{"compound": "Co", "space_group": "No. 194", "system": "strained along the (11-20) plane normal, no lateral cell relaxation", "method": "DFT (PBEsol)", "remark": "past the first instability in PBEsol", "energy relative to the unstrained structure at 30% tensile strain [meV/atom]": 480.9, "energy relative to the unstrained structure at 33% tensile strain [meV/atom]": 544.1, "energy relative to the unstrained structure at 36% tensile strain [meV/atom]": 607.9, "energy relative to the unstrained structure at 39% tensile strain [meV/atom]": 672.2, "energy relative to the unstrained structure at 42% tensile strain [meV/atom]": 737.2, "energy relative to the unstrained structure at 45% tensile strain [meV/atom]": 803.3}
{"compound": "CdTe", "space_group": "No. 216", "system": "fully relaxed (111)[-1-12] shear deformation", "method": "DFT (r2SCAN)", "E_strain at shear strain γ = 1.4% [meV/atom]": 0.2, "E_strain at shear strain γ = 3.5% [meV/atom]": 1.5, "E_strain at shear strain γ = 7% [meV/atom]": 6.1, "E_strain at shear strain γ = 10.5% [meV/atom]": 14.1, "E_strain at shear strain γ = 14% [meV/atom]": 25.8, "E_strain at shear strain γ = 17.5% [meV/atom]": 41.5}
{"compound": "BAs", "space_group": "No. 216", "system": "compression ∥ [100], all other σij = 0", "method": "DFT (r2SCAN)", "E_strain at 12% compressive strain [meV/atom]": 157.0, "E_strain at 14% compressive strain [meV/atom]": 209.3, "E_strain at 16% compressive strain [meV/atom]": 266.5, "E_strain at 18% compressive strain [meV/atom]": 328.1, "E_strain at 20% compressive strain [meV/atom]": 393.0, "E_strain at 22% compressive strain [meV/atom]": 460.9}
{"compound": "SiC", "space_group": "No. 216", "system": "compression ∥ [100], all other σij = 0", "method": "DFT (r2SCAN)", "E_strain at 12% compressive strain [meV/atom]": 145.5, "E_strain at 14% compressive strain [meV/atom]": 194.0, "E_strain at 16% compressive strain [meV/atom]": 248.5, "E_strain at 18% compressive strain [meV/atom]": 308.8, "E_strain at 20% compressive strain [meV/atom]": 375.1, "E_strain at 22% compressive strain [meV/atom]": 447.6}
{"compound": "CeO2", "space_group": "No. 225", "system": "CaF2-type, under uniaxial tensile stress along [100]", "method": "DFT (r2SCAN)", "remark": "run without spin, though a magnetic state lies lower at the highest stress; past the first instability in r2SCAN", "energy relative to the unstrained structure at 7.5% tensile strain [meV/atom]": 69.1, "energy relative to the unstrained structure at 10% tensile strain [meV/atom]": 120.3, "energy relative to the unstrained structure at 12.5% tensile strain [meV/atom]": 184.3, "energy relative to the unstrained structure at 15% tensile strain [meV/atom]": 260.1, "energy relative to the unstrained structure at 17.5% tensile strain [meV/atom]": 346.9, "energy relative to the unstrained structure at 20% tensile strain [meV/atom]": 443.9}
{"compound": "RuSi", "space_group": "Pm-3m", "system": "in tension along [221], other stresses relaxed", "method": "DFT (r2SCAN)", "energy relative to the unstrained structure at 1% tensile strain [meV/atom]": 0.8, "energy relative to the unstrained structure at 2.5% tensile strain [meV/atom]": 5.2, "energy relative to the unstrained structure at 5% tensile strain [meV/atom]": 20.8}
{"compound": "NaCl", "space_group": "No. 225", "system": "under uniaxial tension along [111], all other stress components relaxed", "method": "DFT (r2SCAN)", "remark": "past the first instability in r2SCAN", "energy relative to the unstrained structure at 52.5% tensile strain [meV/atom]": 572.3, "energy relative to the unstrained structure at 55% tensile strain [meV/atom]": 616.4, "energy relative to the unstrained structure at 57.5% tensile strain [meV/atom]": 661.0, "energy relative to the unstrained structure at 60% tensile strain [meV/atom]": 705.9}
{"compound": "SnO2", "space_group": "No. 136", "system": "rutile-type structure, uniaxial tension along [100], other stresses relaxed", "method": "DFT (r2SCAN)", "remark": "past the first instability in r2SCAN", "energy relative to the unstrained structure at 25% tensile strain [meV/atom]": 260.7, "energy relative to the unstrained structure at 27.5% tensile strain [meV/atom]": 303.6, "energy relative to the unstrained structure at 30% tensile strain [meV/atom]": 346.5, "energy relative to the unstrained structure at 32.5% tensile strain [meV/atom]": 388.6, "energy relative to the unstrained structure at 35% tensile strain [meV/atom]": 429.2}
{"compound": "Mo", "space_group": "No. 229", "system": "ordered alloy with As substituting for 1 of 16 Mo atoms, neutral Mo15As supercell, space group Pm-3m, uniaxial tension along [100], transverse stresses relaxed", "method": "DFT (r2SCAN)", "energy relative to the unstrained structure at 1% tensile strain [meV/atom]": 1.5, "energy relative to the unstrained structure at 2.5% tensile strain [meV/atom]": 9.3, "energy relative to the unstrained structure at 5% tensile strain [meV/atom]": 35.0, "energy relative to the unstrained structure at 7.5% tensile strain [meV/atom]": 73.6, "energy relative to the unstrained structure at 10% tensile strain [meV/atom]": 121.8, "energy relative to the unstrained structure at 12.5% tensile strain [meV/atom]": 176.2}
{"compound": "ZrN", "space_group": "Fm-3m", "system": "in uniaxial strain normal to (110), lateral lattice held", "method": "DFT (r2SCAN)", "remark": "past the first instability in r2SCAN", "energy relative to the unstrained structure at 18% tensile strain [meV/atom]": 381.2, "energy relative to the unstrained structure at 21% tensile strain [meV/atom]": 485.6, "energy relative to the unstrained structure at 24% tensile strain [meV/atom]": 593.8, "energy relative to the unstrained structure at 27% tensile strain [meV/atom]": 703.1, "energy relative to the unstrained structure at 30% tensile strain [meV/atom]": 812.2, "energy relative to the unstrained structure at 33% tensile strain [meV/atom]": 920.3}
{"compound": "ZrAl3", "space_group": "No. 139", "system": "D0₂₃ type, shear strain on (001) along [010], other five stress components kept at zero", "method": "DFT (r2SCAN)", "E_strain at shear strain γ = 1.4% [meV/atom]": 1.0, "E_strain at shear strain γ = 3.5% [meV/atom]": 6.1, "E_strain at shear strain γ = 7% [meV/atom]": 24.0, "E_strain at shear strain γ = 10.5% [meV/atom]": 52.8, "E_strain at shear strain γ = 14% [meV/atom]": 90.2, "E_strain at shear strain γ = 17.5% [meV/atom]": 133.8}
{"compound": "TiN", "space_group": "No. 225", "system": "ordered alloy with Zr substituting for 1 of 8 Ti atoms, neutral Ti7ZrN8 cell of symmetry Fm-3m, in tension along [100], other stresses relaxed", "method": "DFT (r2SCAN)", "energy relative to the unstrained structure at 1% tensile strain [meV/atom]": 1.6, "energy relative to the unstrained structure at 2.5% tensile strain [meV/atom]": 9.4, "energy relative to the unstrained structure at 5% tensile strain [meV/atom]": 34.4, "energy relative to the unstrained structure at 7.5% tensile strain [meV/atom]": 70.5, "energy relative to the unstrained structure at 10% tensile strain [meV/atom]": 114.0, "energy relative to the unstrained structure at 12.5% tensile strain [meV/atom]": 161.4}
{"compound": "ZrB2", "space_group": "No. 191", "system": "AlB2-type crystal, [10-10] tensile test, cell otherwise free to relax", "method": "DFT (r2SCAN)", "energy relative to the unstrained structure at 12.5% tensile strain [meV/atom]": 172.8}
{"compound": "Mo5Si3", "space_group": "No. 140", "system": "W5Si3-type, (010)[001] shear, other stress components relaxed", "method": "DFT (r2SCAN)", "E_strain at shear strain γ = 1.4% [meV/atom]": 1.0, "E_strain at shear strain γ = 3.5% [meV/atom]": 6.2, "E_strain at shear strain γ = 7% [meV/atom]": 24.5, "E_strain at shear strain γ = 10.5% [meV/atom]": 54.0, "E_strain at shear strain γ = 14% [meV/atom]": 92.9, "E_strain at shear strain γ = 17.5% [meV/atom]": 138.9}
{"compound": "Ru", "space_group": "No. 194", "system": "ordered alloy with Ca substituting for 1 of 16 Ru atoms, cell formula Ru15Ca, SG P-6m2, charge 0, tensile axis [0001], other σij = 0", "method": "DFT (r2SCAN)", "remark": "run without spin, though a magnetic state lies lower at the highest stress", "energy relative to the unstrained structure at 1% tensile strain [meV/atom]": 1.7, "energy relative to the unstrained structure at 2.5% tensile strain [meV/atom]": 10.7, "energy relative to the unstrained structure at 5% tensile strain [meV/atom]": 40.0, "energy relative to the unstrained structure at 7.5% tensile strain [meV/atom]": 82.6, "energy relative to the unstrained structure at 10% tensile strain [meV/atom]": 133.4, "energy relative to the unstrained structure at 12.5% tensile strain [meV/atom]": 188.5}
{"compound": "Ga2O3", "space_group": "No. 167", "system": "corundum phase, relaxed shear deformation on the (0001) plane in the [2-1-10] direction", "method": "DFT (r2SCAN)", "E_strain at shear strain γ = 1.4% [meV/atom]": 0.5, "E_strain at shear strain γ = 3.5% [meV/atom]": 3.2, "E_strain at shear strain γ = 7% [meV/atom]": 12.3, "E_strain at shear strain γ = 10.5% [meV/atom]": 26.8, "E_strain at shear strain γ = 12.2% [meV/atom]": 35.5, "E_strain at shear strain γ = 14% [meV/atom]": 45.1}